Calculated properties

[r²SCAN] tetragonal zirconium monotelluride (I41md): a-axis lattice constant = 3.830 angstrom, c-axis lattice parameter = 13.27 angstrom, density ρ = 7.467 g/cc, average nearest-neighbour interatomic distance = 2.925 angstrom, shortest distance between zirconium and a neighbouring atom = 2.925 angstrom
[HISS] monoclinic V8CrMo (C2/m), at the lattice parameters of TaV8Mo: density of states N(E) averaged over approximately E_F ± 0.2 eV = 0.974 states/eV per atom
[r²SCAN] tetragonal Zr2CrAg (P4/mmm), -2% (001) biaxial strain (remark: doubtful): elastic strain energy = 5.306 meV atom⁻¹
[PBEsol] cubic Pu4As3P (Pm-3m), +0.5% (001) biaxial strain: net magnetic moment μ = 2.49 μB/atom
[vdW-DF-cx] Ti3Ru2Al (P4/mmm): density of states N(E) averaged over approximately E_F ± 0.2 eV = 0.744 states/eV per atom
[HSE06] tetragonal MnRu3Ga4 (P4/mmm) (remark: doubtful): E_f = -0.40 eV atom⁻¹
[LDA] monoclinic Ge2BiIn3Te8 (Pm): density of states N(E) averaged over approximately E_F ± 0.4 eV = 0.270 states/eV per atom
[HSE06+D3] monoclinic C2H5F6N2Bi (P21/c): calculated direct band gap = 4.665 eV
[PBEsol] cubic FeW3 (Fm-3m): a-axis lattice constant = 6.160 angstrom, density ρ = 17.26 g/cc, average nearest-neighbour interatomic distance = 2.667 angstrom
[SevenNet-l3i5 (machine-learned potential)] tetragonal Sn4HgSeTe4 (I4mm), +3% shear, axes [110] and [001]: elastic strain energy = -0.705 meV atom⁻¹, shearing stress = 0.178 GPa
[GW (G₀W₀@r²SCAN)] monoclinic C10H10Br6IN2P (C2/m), at p = 2 GPa: calculated bandgap = 2.41 eV
[PBEsol] cubic Mg2RuH6 (Fm-3m), +1% strain applied along the [111] axis: elastic strain energy = 0.188 meV atom⁻¹, stress along the uniaxial loading direction (positive for tension) = 1.347 GPa
[PBEsol] tetragonal PdCu8 (I4/mmm), +1.2% strain applied along the [001] axis: elastic strain energy = 0.398 meV atom⁻¹, stress along the uniaxial loading direction (positive for tension) = 1.087 GPa
[PBEsol+DMFT] tetragonal Mo4AlSn (I422): largest persistent d-electron local moment in the paramagnet = 0.155 μ_B, maximum instantaneous local moment of a d shell = 1.791 μ_B, mass enhancement m*/m = 1.151
[r²SCAN+rVV10] monoclinic C2H12Ga2N2 (P21/c): average electron effective mass = 1.00 m_0
[r²SCAN+rVV10] orthorhombic PbNb6O16 (Amm2): E_f = -2.80 eV atom⁻¹